First-principles data

Within MS2, HgPb3Se2Te2 [#156] (remark: doubtful: it includes the strain energy of another functional's geometry) is found to have a heat of formation of -0.2 eV/atom. Ge5SSe2Te2 [#160] was studied in r²SCAN, where its cell length a equals 4.003 Å, its cell length c equals 53.70 Å, its calculated density equals 5.402 g cm⁻³ and its average nearest-neighbor distance equals 2.682 Å.